Q: What does transition-state theory on rev-vdW-DF2//r²SCAN+rVV10 give for the reaction [C6H5N]H* + Hf(NMe2)4 → [C6H5N]Hf(NMe2)3* + HNMe2 (Hf(NMe2)4 = tetrakis(dimethylamido)hafnium) at a full inhibitor layer of aniline (bound by aniline → C6H6N* + H*; 1.4 per nm²) on dried amorphous SiO<sub>2</sub> with 1.4 × 10¹⁴ free OH/cm² and strained, exposed surface Si (1.45 nm² periodic slab, gas held at 10 Pa) (remark: not checked against measurements; a higher saddle may lie on the way; an unconfirmed saddle; one patch of a glass that a learned potential made; the slab has a lower form; with estimated vibrations)?
A: The log10 of the net turnover frequency in s⁻¹ at 150 °C, neglecting competing reactions is -4.8, the log10 of the net turnover frequency in s⁻¹ at 250 °C, neglecting competing reactions is -4.7 and the log10 of the net turnover frequency in s⁻¹ at 350 °C, neglecting competing reactions is -4.8.

Q: What does transition-state theory on optB88-vdW//r²SCAN+rVV10 give for the reaction MoCl5 → MoCl4* + Cl* at a full inhibitor layer of aniline (bound by aniline → C6H6N* + ½ H2; 3.9 per nm²) on bare Cu(100) surface (1.01 nm² periodic slab, gas held at 10 Pa) (remark: not checked against measurements; from a constrained structure, not a true saddle; the inhibitors move aside, over an unknown barrier; the top may be a constrained point on the way into the layer; with estimated vibrations)?
A: The lg(k<sub>rev</sub>/s⁻¹), T = 400 °C is -0.6.